Calculated properties

compound; space group; case; functional; remark; result
NZr; Fm-3m; substrate-free layer, 1.72 nm thick, parallel to the (111) plane, 13-atomic-layer slab with two Zr-terminated surfaces; r²SCAN; "magnetic here, unlike the bulk, perhaps spuriously; functionals differ widely on its moments"; "largest local magnetic moment on any atom 0.32 μ_B; minimum local magnetic moment (negative if antiparallel to the largest) -0.06 μ_B; sum of local magnetic moments per 13-atom cell 0.60 μ_B"
IrSi; Pnma; suspended 0.42 nm diameter [001]-oriented nanowire, wire stoichiometry Ir3Si3, 6 atoms in the 1D unit cell; RPBE on rescaled r2SCAN geometries; partly reconstructed from the ideal cut; "largest local magnetic moment on any atom 0.34 μ_B; minimum local magnetic moment (negative if antiparallel to the largest) 0.01 μ_B; sum of local magnetic moments per 6-atom cell 0.71 μ_B"
Ru; P6_3/mmc; substrate-free layer, 1.17 nm thick, parallel to the (10-10) plane, 10-layer slab, Ru-terminated on both sides with an as-cut outer interlayer spacing of 0.78 Å, ordered O adlayer on the top surface at 8.7 atoms/nm²; r²SCAN; "magnetic here, unlike the bulk, perhaps spuriously; functionals differ widely on its moments"; "largest local magnetic moment on any atom 0.42 μ_B; minimum local magnetic moment (negative if antiparallel to the largest) -0.02 μ_B; sum of local magnetic moments per 11-atom cell 0.45 μ_B"
Cu; Fm-3m; free-standing 1.86 nm thick (111) film, 9 atomic layers, with 9 O atoms/nm² adsorbed in an ordered layer on the top face; RPBE on rescaled r2SCAN geometries; functionals differ widely on its moments; largest local magnetic moment on any atom 0.00 μ_B
Rh; Fm-3m; suspended 0.56 nm diameter [111]-oriented nanowire, 12 atoms/cell; r²SCAN; "a lower magnetic state may have been missed; magnetic here, unlike the bulk, perhaps spuriously; another spin state competes"; "largest local magnetic moment on any atom 1.53 μ_B; minimum local magnetic moment (negative if antiparallel to the largest) 1.44 μ_B; sum of local magnetic moments per 12-atom cell 18.09 μ_B"
AlNi; Pm-3m; suspended 0.56 nm diameter [100]-oriented nanowire, wire stoichiometry Al3Ni3, 6 atoms in the 1D unit cell; PBEsol on rescaled r2SCAN geometries; "functionals differ widely on its moments; its moments gain little, and may vanish with more k-points"; largest local magnetic moment on any atom 0.00 μ_B
AsNb; I4_1md; substrate-free layer, 1.21 nm thick, parallel to the (100) plane, 7 monolayers; PBEsol on rescaled r2SCAN geometries; functionals differ widely on its moments; largest local magnetic moment on any atom 0.00 μ_B
Mo; Im-3m; cleavage on the (100) plane, cut between atomic planes 1.58 Å apart; r²SCAN; r2SCAN probably overstates the clean faces' magnetism; "maximum atomic moment m_max at a rigid cleavage opening of 2.6 Å 0.80 μ_B; maximum atomic moment m_max at a rigid cleavage opening of 3.6 Å 0.84 μ_B; max. atomic magnetic moment (rigid cleavage, fully separated) 0.84 μ_B"
AlIr; Pm-3m; substrate-free layer, 1.95 nm thick, parallel to the (100) plane, 13-atomic-layer slab with two Al-terminated surfaces; RPBE on rescaled r2SCAN geometries; the relaxation wasn't fully converged; "largest local magnetic moment on any atom 0.16 μ_B; minimum local magnetic moment (negative if antiparallel to the largest) 0.00 μ_B; sum of local magnetic moments per 13-atom cell 0.66 μ_B"
RuAl; Pm-3m; free-standing 1.05 nm thick (110) film, 5 atomic layers, with 7.9 F atoms/nm² adsorbed in an ordered layer on the top face; r²SCAN; "magnetic here, unlike the bulk, perhaps spuriously; functionals differ widely on its moments"; "largest local magnetic moment on any atom 0.47 μ_B; minimum local magnetic moment (negative if antiparallel to the largest) -0.01 μ_B; sum of local magnetic moments per 11-atom cell 1.29 μ_B"
Si2Ti; Fddd; cleavage along the (011) plane, structure type C54, axis convention c > a > b, cut across a 2.08 Å interlayer gap, each face ending in both Ti and Si atoms; r²SCAN; r2SCAN probably overstates the clean faces' magnetism; "maximum atomic moment m_max at a rigid cleavage opening of 2.6 Å 0.20 μ_B; maximum atomic moment m_max at a rigid cleavage opening of 3.6 Å 0.22 μ_B; max. atomic magnetic moment (rigid cleavage, fully separated) 0.22 μ_B"
Al3Ti; I4/mmm; suspended 0.46 nm diameter [100]-oriented nanowire, D022 structure, 4 atoms per repeat, as Al3Ti; PBEsol on rescaled r2SCAN geometries; functionals differ widely on its moments; "largest local magnetic moment on any atom 0.36 μ_B; minimum local magnetic moment (negative if antiparallel to the largest) 0.00 μ_B; sum of local magnetic moments per 4-atom cell 0.40 μ_B"
Pt; Fm-3m; free-standing 0.74 nm diameter [110] nanowire, 8 atoms per repeat; GGA-PBEsol; "functionals differ widely on its moments; another spin state competes"; "largest local magnetic moment on any atom 0.15 μ_B; minimum local magnetic moment (negative if antiparallel to the largest) 0.06 μ_B; sum of local magnetic moments per 8-atom cell 0.77 μ_B"
Co; P6_3/mmc; cleavage fracture on a (0001) plane decorated with Pd_Co substitutional defects, Pd coverage 4.78 atoms nm⁻² or 1 per 4 primitive 1×1 cells, no net cell charge, cleavage through a 1.98 Å interlayer gap; GGA-PBEsol; -; "maximum atomic moment m_max at a rigid cleavage opening of 2.2 Å 1.77 μ_B; max. atomic magnetic moment (rigid cleavage, fully separated) 1.76 μ_B"
W; Im-3m; suspended 0.44 nm diameter [100]-oriented nanowire, 3 atoms/cell; r²SCAN; magnetic here, unlike the bulk, perhaps spuriously; "largest local magnetic moment on any atom 0.21 μ_B; minimum local magnetic moment (negative if antiparallel to the largest) -0.04 μ_B; sum of local magnetic moments per 3-atom cell 0.13 μ_B"
Si2W; I4/mmm; suspended 1.65 nm diameter [110]-oriented nanowire, wire stoichiometry W24Si48, 72 atoms in the 1D unit cell; RPBE on rescaled r2SCAN geometries; "functionals differ widely on its moments; its moments gain little, and may vanish with more k-points"; "largest local magnetic moment on any atom 0.14 μ_B; minimum local magnetic moment (negative if antiparallel to the largest) 0.00 μ_B; sum of local magnetic moments per 72-atom cell 0.58 μ_B"
AlMo3; Pm-3n; substrate-free layer, 0.19 nm thick, parallel to the (100) plane, 1 atomic layer, both faces Al/Mo-terminated; RPBE on rescaled r2SCAN geometries; functionals differ widely on its moments; "largest local magnetic moment on any atom 1.26 μ_B; minimum local magnetic moment (negative if antiparallel to the largest) -1.26 μ_B; sum of local magnetic moments per 3-atom cell 0.00 μ_B"
AlCo; Pm-3m; suspended 0.93 nm diameter [110]-oriented nanowire, wire stoichiometry Al12Co12, 24 atoms in the 1D unit cell; GGA-PBEsol; -; "largest local magnetic moment on any atom 1.03 μ_B; minimum local magnetic moment (negative if antiparallel to the largest) -0.02 μ_B; sum of local magnetic moments per 24-atom cell 6.44 μ_B"
TiN; Fm-3m; free-standing 1.83 nm thick (111) film, 15 atomic layers, both faces Ti-terminated; PBEsol on rescaled r2SCAN geometries; -; "largest local magnetic moment on any atom 0.41 μ_B; minimum local magnetic moment (negative if antiparallel to the largest) -0.05 μ_B; sum of local magnetic moments per 15-atom cell 0.74 μ_B"
NiSi; Pnma; suspended 0.57 nm diameter [001]-oriented nanowire, wire stoichiometry Ni6Si6, 12 atoms in the 1D unit cell; RPBE on rescaled r2SCAN geometries; "partly reconstructed from the ideal cut; functionals differ widely on its moments; its moments gain little, and may vanish with more k-points"; "largest local magnetic moment on any atom 0.07 μ_B; minimum local magnetic moment (negative if antiparallel to the largest) 0.00 μ_B; sum of local magnetic moments per 12-atom cell 0.41 μ_B"
Ir; Fm-3m; free-standing 1.09 nm thick (110) film, 8 atomic layers, with 9.5 F atoms/nm² adsorbed in an ordered layer on the top face; r²SCAN; "magnetic here, unlike the bulk, perhaps spuriously; functionals differ widely on its moments"; "largest local magnetic moment on any atom 0.38 μ_B; minimum local magnetic moment (negative if antiparallel to the largest) -0.01 μ_B; sum of local magnetic moments per 9-atom cell 0.61 μ_B"
TaN; P-6m2; free-standing 0.62 nm diameter [0001] nanowire, 8 atoms per repeat, as Ta4N4; PBEsol on rescaled r2SCAN geometries; partly reconstructed from the ideal cut; "largest local magnetic moment on any atom 0.23 μ_B; minimum local magnetic moment (negative if antiparallel to the largest) -0.23 μ_B; sum of local magnetic moments per 8-atom cell 0.00 μ_B"
Os; P6_3/mmc; substrate-free layer, 0.71 nm thick, parallel to the (10-10) plane, atomic layers: 6, termination: Os (both surfaces), as-cut outer layer spacing: 0.79 Å; PBEsol on rescaled r2SCAN geometries; functionals differ widely on its moments; largest local magnetic moment on any atom 0.00 μ_B
Al3Sc; Pm-3m; suspended 0.78 nm diameter [110]-oriented nanowire, wire stoichiometry Al12Sc4, 16 atoms in the 1D unit cell; r²SCAN; "magnetic here, unlike the bulk, perhaps spuriously; functionals differ widely on its moments; its moments gain little, and may vanish with more k-points"; "largest local magnetic moment on any atom 0.17 μ_B; minimum local magnetic moment (negative if antiparallel to the largest) -0.01 μ_B; sum of local magnetic moments per 16-atom cell 0.62 μ_B"
MoP; P-6m2; suspended 0.44 nm diameter [10-10]-oriented nanowire, wire stoichiometry Mo3P3, 6 atoms in the 1D unit cell; RPBE on rescaled r2SCAN geometries; partly reconstructed from the ideal cut; "largest local magnetic moment on any atom 0.46 μ_B; minimum local magnetic moment (negative if antiparallel to the largest) -0.04 μ_B; sum of local magnetic moments per 6-atom cell 0.77 μ_B"